reaction RuCp2* → Ru(cyclo[CCHCHCHCH])(Cp)* + H* on Ru(10-15) precovered with 11.8 H per nm², 1.69 nm² cell by r2SCAN+rVV10//rev-vdW-DF2 (remark: the same calculation in rev-vdW-DF2 missed its lab check on clean surfaces' barriers) → transition-state energy relative to the gas-phase reactant -2.09 eV
dissociation of adsorbed N2H4 into 2 adsorbed NH2 on Mo(321) at a Cl precoverage of 7.2 nm⁻², 1.11 nm² cell by RPBE//rev-vdW-DF2 (remark: any barrier to entering the layer is left out) → transition-state energy relative to the gas-phase reactant -0.09 eV
the reaction Ir(EtCp)(chd)* → Ir(cyclo[CH2CHCHCHCHCH])(EtCp)* + H* on Ir(211) precovered with 7.7 O per nm², 1.82 nm² cell, chd: 1,3-cyclohexadiene by optB88-vdW//rev-vdW-DF2 (remark: the same calculation in rev-vdW-DF2 missed its lab check on clean surfaces' barriers; a lower path may have been missed) → transition-state energy relative to the gas-phase reactant -1.78 eV